BaZn2GeAl (I4mm) / DFT-PBEsol (remark: without LO-TO splitting) / highest Γ-point phonon frequency: 277 1/cm
As3In5OS2 (Pmm2) / r2SCAN+D4 / formation energy: -0.62 eV per atom
AlAsBN (Pmm2) / DFT-PBEsol / bulk modulus K: 140 GPa
AgBa2La2NaS6 (Amm2) / DFT (r2SCAN) / electron effective mass: 0.72 m₀
Al2Au2SeTe3 (P3m1) / rVV10 / formation energy: -0.14 eV per atom
NP3Zr4 (Pm-3m) / PET-OMAD-S (machine-learned potential) / V/N: 16.5 Å3/atom
MgCd2S3 (Immm) / DFT-PBEsol / formation energy: -0.84 eV per atom
IrNiTa (P6_3/mmc) / DFT (r2SCAN) / calculated band gap Eg: 0.00 eV
Ni2TaZr3 (Fmm2) / DFT (r2SCAN) / a-axis length: 5.126 Å / b: 8.911 Å / unit-cell edge length c: 9.162 Å / density: 9.079 g/cm3 / average nearest-neighbor distance: 2.658 Å
Al3NbRh2 (P4/mmm), under biaxial strain of -2% in the (001) plane / hybrid DFT (HSE06) / elastic strain energy: 10.46 meV/atom / mean biaxial stress (tension positive): -6.092 GPa
Al2InMg3Y6 (Immm) / DFT (LDA) (remark: doubtful: it includes the strain energy of another functional's geometry) / formation energy: -0.33 eV per atom
AsMg2N3 (Cmc2_1) / MS-B86bl / electron effective mass: 0.27 m₀
LaTi2InC (P4/mmm) / DFT-PBEsol / calculated band gap Eg: 0.00 eV
YScIn2N4 (I4/mmm) / rSCAN (remark: doubtful: it includes the strain energy of another functional's geometry) / formation energy: -0.94 eV per atom
CdO2Sn (I-42d), in the CdZnO2 lattice / MACE-MPA-0 (machine-learned potential) (remark: without LO-TO splitting) / highest Γ-point phonon frequency: 489 1/cm
As2B3InSb2 (R3m) / PET-MAD-S 1.6 (machine-learned potential) / formation energy: 0.20 eV per atom